compound	space group	functional	bulk modulus K [GPa]
Sr3CaY3Se8	R-3m	r2SCAN+rVV10	55
La8Mg	I4/mmm	r2SCAN	25
FeRh2Ir5 intermetallic	I4/mmm	r2SCAN	318
Yb2Tl intermetallic	Pnma	r2SCAN	36
HfZrCoIr intermetallic	F-43m	r2SCAN	177
SnSbSe3	P21/m	r2SCAN+rVV10	37
Sc5Sn3 intermetallic	P6_3/mcm	r2SCAN	78
platinum zinc phosphide (Pt5ZnP)	P4/mmm	r2SCAN	234
C4H12BKO12Sr	P1	r2SCAN+rVV10	41
Zr4IrCu3 intermetallic	R-3m	r2SCAN	140
TiTaMo6 intermetallic	P4/mmm	r2SCAN	244
VNiPt4 intermetallic	Cmmm	r2SCAN	250